Calculated properties

Compound, Symmetry, Case, Method, Remark, ¹¹B Fermi contact term A_iso [MHz], Axial part b of the boron-11 hyperfine tensor (where A∥ = a + 2b) [MHz]
BN, F-43m, "interstitial N, charge +1, spin 1, about D2d symmetry, nucleus: B with 4 N at 1.56 to 1.59 Å, 3.85 Å from the atom with the most spin, mean of 4 alike", HSE06, in a test radical the isotropic part was over 25% off the all-electron value, -0.30, 0.33